Simulation summary

Crystal, Case, Method, Remark, Result
reaction OH* → H* + O* on Sc/Si-terminated ScSi(010) (axes c < a < b), -, optB88-vdW//rev-vdW-DF2, not checked against measurements; the program warned about an electronic state, reaction energy with each species adsorbed separately -0.24 eV
porous carbon-doped oxide (SiCOH) with a methyl-to-silicon ratio of 2:3 (Si27C18O45H54 supercell), "reaction Si-CH3 + H2 → Si-H + CH4 of one molecule with one Si-CH3 bond, one site picked for a low-lying product, d(Si–C) = 1.83 Å, attacked Si bound to 3 O + 1 C, leaving C to 3 H + 1 Si, ∠Si–C–X = 110°, 110°, 111°", r2SCAN+rVV10, this method missed its lab check on reaction energies; the glass is a bond-switching model, "reaction energy ΔE (from the isolated molecule and bare glass, byproduct released as gas, negative if favorable) -0.07 eV"
CH3N(CH3)CH2CHN(CH3)CH3* → CH3N(CH3)CH2CN(CH3)CH3* + H* on Al/Ni-terminated NiAl(110), -, rev-vdW-DF2, not checked against measurements, reaction energy with each species adsorbed separately 0.24 eV
reaction of adsorbed CoH(PF3)4 with adsorbed H to form adsorbed Co(PF3)4 and adsorbed H2 on the Si-terminated (111) facet of CoSi2, -, r2SCAN+rVV10//rev-vdW-DF2, this method puts whole depositions too far uphill; the surface itself rearranges, reaction energy with each species adsorbed separately 1.26 eV
"loss of one I atom from adsorbed SiF2I to the surface, forming SiF2* and I*, on Si-terminated MoSi2(112) in the tetragonal phase", -, RPBE//rev-vdW-DF2, not checked against measurements, reaction energy with each species adsorbed separately -0.17 eV
amorphous Y2O3, "reaction Y-O + HF → Y-F + H-O of one molecule with one Y-O bond, at one 2.19 Å bond picked as typical, with the attacked Y bonded to 6 O, and the leaving O to 4 Y at angles of 107°, 110° and 133° to the bond", rev-vdW-DF2 on r2SCAN+rVV10 geometries, the same calculation in r2SCAN+rVV10 missed its lab check on reaction energies; a learned potential made the glass; other bonds change too; the search is unsure in glasses with a metal; the molecule falls apart with no barrier; the attacked bond doesn't fully break, energy of the product minus that of the free molecule plus the empty glass -1.06 eV
surface reaction NbI5* + SiI3* ⟶ NbI4* + SiI4* on the Si-terminated NbSi2(10-12) slab, -, optB88-vdW//rev-vdW-DF2, this method puts whole depositions too far uphill; the surface itself rearranges, reaction energy with each species adsorbed separately 0.21 eV
reaction Ru(EtCp)* → Ru* + (EtCp)* on Ru(0001), -, RPBE//rev-vdW-DF2, this method puts whole depositions too far uphill, reaction energy with each species adsorbed separately 0.78 eV
bare Cu(111), "reaction Ru(EtCp)2 → C14H17Ru* + H* (by C-H scission; Ru(EtCp)2 = bis(ethylcyclopentadienyl)ruthenium) at a full inhibitor layer of butanethiol (bound by BuSH → C4H9S* + ½ H2; 6.1 per nm²), less one molecule per cell,, 1.48 nm² cell", optB88-vdW//r2SCAN+rVV10, not checked against measurements, energy change of reaction from isolated reactants to adsorbed products 1.04 eV
"NH2/NH-terminated amorphous Si3N4 (4.3 NH2/nm², 4.3 NH/nm²)", "reaction NH2* + Si(OH)(OtBu)3 → C12H27O4Si* + NH3 (Si(OH)(OtBu)3 = tris(tert-butoxy)(hydroxy)silane), surface cell area 1.16 nm²", HSE06-D3(BJ)//r2SCAN+rVV10, not checked against measurements; its edge-sharing tetrahedra may be unusually reactive; one patch of a glass that a learned potential made; the gaseous product is hardly bound there; the slab has a lower form, energy change of reaction from isolated reactants to adsorbed products -1.65 eV
"fragmentation of Rh(111)-bound SiN(C(CH3)(NCH3))(CH3) into adsorbed atomic silicon and adsorbed N,N'-dimethylacetamidinate (Me-amd)", "Me-amd: N,N'-dimethylacetamidinate", r2SCAN+rVV10//rev-vdW-DF2, not checked against measurements; the slab's lower magnetic state isn't used, reaction energy with each species adsorbed separately -0.04 eV
elementary step CHCHCHCHCCC* + * → CCHCHCHCCC* + H* on Mo(110), -, rev-vdW-DF2, not checked against measurements, reaction energy with each species adsorbed separately -0.43 eV
the reaction cyclo[CH(SiCl)CHCHCHCH]* → cyclo[CH(Si)CHCHCHCH]* + Cl* on Si-terminated ZrSi2(021) (axes c < a < b), -, RPBE//rev-vdW-DF2, not checked against measurements, reaction energy with each species adsorbed separately -0.96 eV
CN* → C* + N* on C-precovered Ir(111) (3.9 C atoms/nm²), supercell area of 1.03 nm², rev-vdW-DF2, not checked against measurements; the search may have missed a lower arrangement of the layer, reaction energy with each species adsorbed separately 0.53 eV
the reaction Mo(CO)5* → Mo(CO)4* + CO* on Si-terminated Mo3Si(110), -, RPBE//rev-vdW-DF2, this method puts whole depositions too far uphill; a bond is so stretched that an adsorbate may be little more than its pieces, reaction energy with each species adsorbed separately -1.26 eV
Cu* + Al(C2H5)3Cl* → Cu(C2H5)* + Al(C2H5)2Cl* on Al-terminated θ-CuAl2(001), -, RPBE//rev-vdW-DF2, this method puts whole depositions too far uphill; the surface itself rearranges, reaction energy with each species adsorbed separately -0.49 eV